| Crystal | Symmetry | Method | Result |
|---|---|---|---|
| Cs2SnAs | Pbcm | r2SCAN+rVV10 | average volume per atom 37.9 Å^3/atom |
| BaAgTe2Se4 | I-42m | r2SCAN+rVV10 | spectral extent of optical hyperbolicity 0.60 eV; mean imaginary part of the interband dielectric function from 800 to 2500 nm 22 |
| C₁₅H₁₄Cl₂N₂O₂ | No. 2 | r2SCAN+rVV10 | average partial charge on carbon by Bader partitioning 0.28 e; average partial charge on hydrogen by Bader partitioning 0.09 e; average partial charge on oxygen by Bader partitioning -1.21 e; average partial charge on nitrogen by Bader partitioning -1.33 e; average partial charge on chlorine by Bader partitioning -0.24 e |
| Ag₂SbS₃ | No. 44 | r2SCAN+rVV10 | bulk resistivity times mean free path along the axis where the product is largest 203 ×10⁻¹⁶ Ω m² |
| Sc7Zr3 | C2/m | r²SCAN | average partial charge on scandium by Bader partitioning 0.85 e; average partial charge on zirconium by Bader partitioning -1.99 e |
| SrAsP₂ | No. 12 | r²SCAN | interband contribution to ε_2 at 3 eV 10; interband contribution to ε_2 at 5 eV 10 |
| Ca₄RhAu | No. 123 | r²SCAN | T_lum (film thickness 10 nm) 40 %; spectral extent of optical hyperbolicity 0.00 eV; mean imaginary part of the interband dielectric function from 800 to 2500 nm 29 |
| LiCuMn₂O₆ | No. 8 | r2SCAN+U | total magnetic moment per atom 0.00 μB/atom |
| Ta₂AuC | No. 194 | r²SCAN | interband contribution to ε_2 at 3 eV 18; interband contribution to ε_2 at 5 eV 9.1 |
| Ba₂CaB₆O₁₂ | No. 167 | r²SCAN | B/G ratio 2.66; longitudinal wave velocity 4.85 km/s; speed of sound (transverse waves) 2.43 km/s; average speed of sound 2.72 km/s; Debye temperature 349 K; minimal lattice thermal conductivity (k_min) 1.0 W/m·K |
| NaNdP4O12 | P21/c | r²SCAN | B/G ratio 1.44; longitudinal wave velocity 5.35 km/s; speed of sound (transverse waves) 3.21 km/s; average speed of sound 3.55 km/s; Debye temperature 448 K; minimal lattice thermal conductivity (k_min) 1.2 W/m·K |
| Rb₄CaCd₃Cl₁₂ | No. 229 | r2SCAN+rVV10 | density of states effective mass for electrons 0.37 m_0; effective density of states in the conduction band at room temperature 5.7e+18 per cm³; energy of the next conduction band above the lowest one 2.16 eV; m_h 0.91 m_0; hole density-of-states effective mass 0.85 m_0; effective density of states for holes at room temperature 2e+19 per cm³ |
| C₉H₁₆O₄ | No. 15 | r2SCAN+SOC | r2SCAN E_g w/ SOC 5.67 eV |
| La₅Sn₃N | No. 193 | r²SCAN | avg. Bader vol. (La) 24.7 Å³; avg. Bader vol. (Sn) 42.3 Å³; avg. Bader vol. (N) 17.0 Å³ |
| LaIrPdGa2 | P4/nmm | r²SCAN | Pd quadrupolar coupling constant C_Q (absolute value) 159 MHz; max. NQR freq. (Pd) 47.6 MHz |
| Ba₂Rh | No. 186 | r2SCAN+rVV10 | Ba 5p orbital occupancy per atom 6.0; barycentre of the filled part of the Ba 5p band referenced to the Fermi energy -13.63 eV; Rh 4d orbital occupancy per atom 9.1; barycentre of the filled part of the Rh 4d band referenced to the Fermi energy -1.45 eV |
| KNaLa₂Br₈ | No. 10 | r2SCAN+rVV10 shifted to the HSE06 gap | static refractive index n(0) 1.78; ε_∞ 3.16; real part of the complex refractive index at 589 nm 1.82; birefringence Δn at long wavelengths 0.082; birefringence value (Δn) at λ = 589 nm 0.094; ν_d 27 |
| NaTlIn₂I₈ | No. 119 | r2SCAN+rVV10 | E_f -0.71 eV per atom |
| potassium orthogermanate | No. 14 | r2SCAN shifted to the HSE06 gap | refractive index at 589 nm for light polarized at 19° to a 1.63; refractive index at 589 nm for light polarized along b 1.63; n (λ = 589 nm, E at 41° to c) 1.64 |
| FeV₄O₁₂ | No. 1 | r2SCAN+U | density of states effective mass for electrons 18 m_0; effective density of states in the conduction band at room temperature 2e+21 per cm³; splitting between the lowest CB and the next like-spin CB 1.16 eV; m_h 6.3 m_0; hole density-of-states effective mass 7.1 m_0; effective density of states for holes at room temperature 4.8e+20 per cm³ |
| LiAcTh₂N₄ | No. 63 | r²SCAN | density of states effective mass for electrons 0.68 m_0; effective density of states in the conduction band at room temperature 1.4e+19 per cm³; energy of the next conduction band above the lowest one 0.38 eV; m_h 0.86 m_0; hole density-of-states effective mass 1.7 m_0; effective density of states for holes at room temperature 5.6e+19 per cm³ |
| NaErS₂ | No. 166 | r²SCAN | density of states effective mass for electrons 1.4 m_0; effective density of states in the conduction band at room temperature 4.1e+19 per cm³; energy of the next conduction band above the lowest one 2.78 eV; m_h 0.94 m_0; hole density-of-states effective mass 1.9 m_0; effective density of states for holes at room temperature 6.5e+19 per cm³ |
| LaYTe₃ | No. 62 | r2SCAN+rVV10 | B/G ratio 2.06; longitudinal wave velocity 3.79 km/s; speed of sound (transverse waves) 2.06 km/s; average speed of sound 2.29 km/s; Debye temperature 214 K; minimal lattice thermal conductivity (k_min) 0.43 W/m·K |
| Ra₂LuBiO₆ | No. 225 | r²SCAN | principal EFG component V_zz at the Ra site 0.00 ×10²¹ V/m²; principal EFG component V_zz at the Lu site 0.00 ×10²¹ V/m²; principal EFG component V_zz at the Bi site 0.00 ×10²¹ V/m²; principal EFG component V_zz at the O site 8.93 ×10²¹ V/m²; (V_xx − V_yy)/V_zz at the O site 0.00; O quadrupolar coupling constant C_Q (absolute value) 5.53 MHz |
| V₆WMo₅ | No. 71 | r²SCAN | B_0 240 GPa |
| CsLiPuCl₅ | No. 15 | r2SCAN+rVV10 | total magnetic moment per atom 0.62 μB/atom |
| La₈PdAg₂ | No. 12 | r²SCAN | spectral extent of optical hyperbolicity 0.00 eV; mean imaginary part of the interband dielectric function from 800 to 2500 nm 54 |
| Heusler YCu₂In | No. 225 | r²SCAN | interband contribution to ε_2 at 0.5 eV 16; interband contribution to ε_2 at 0.75 eV 17; interband contribution to ε_2 at 1 eV 26; interband contribution to ε_2 at 1.25 eV 23; interband contribution to ε_2 at 1.5 eV 19; interband contribution to ε_2 at 2 eV 18 |
| Tl₂MgGeSe₄ | No. 121 | r2SCAN+rVV10 | conduction-band effective mass parallel to the ab plane 0.42 m_0; electron effective mass along the c axis 0.37 m_0 |
| TaVPt₆ | No. 123 | r²SCAN | site-projected magnetic moment of Ta 0.08 μB; site-projected magnetic moment of V 1.99 μB |
| Sc₄PtZn₃ | No. 47 | r²SCAN | real relative permittivity (n² − k²) at 633 nm -1.4; imaginary permittivity ε″ at 633 nm 15 |
| Hf₂Zn₂Ga | No. 12 | r²SCAN | unscreened free-electron (Drude) plasma energy 3.37 eV; lowest bare plasma energy over all polarisations 2.95 eV; energy of the lowest-lying plasmon 15.41 eV; solar energy absorption of an opaque layer 45 %; T_lum (film thickness 10 nm) 28 %; spectral extent of optical hyperbolicity 0.00 eV |